Calculated properties

[transition-state theory on rev-vdW-DF2//r2SCAN+rVV10] amorphous SiO2 with 4.1 OH/nm², tricarbonyl(2,3-dimethylbutadiene)ruthenium adsorbed on a full inhibitor layer of acetic acid (bound by AcOH + OH* → C2H3O2* + H2O; 3.4 per nm²), 1.45 nm² surface unit cell, gas-phase pressure of 10 Pa (remark: not checked against measurements; one patch of a glass that a learned potential made; the slab has a lower form; with estimated vibrations): log10 of the equilibrium fractional coverage of the molecular (non-dissociated) precursor state at 250 °C, ignoring its reactions = -9.2
[transition-state theory on HSE06-D3(BJ)//r2SCAN+rVV10] β-Si3N4(0001) with 6.0 OH and 6.0 NH per nm², carrying the product of Ru(dmbd)(CO)3 → Ru(dmbd)(CO)2* + CO, H2 adsorbed, 1.50 nm² surface unit cell, gas-phase pressure of 10 Pa (remark: not checked against measurements; the slab has a lower form): log10 of the equilibrium fractional coverage of the molecular (non-dissociated) precursor state at 250 °C, ignoring its reactions = -7.5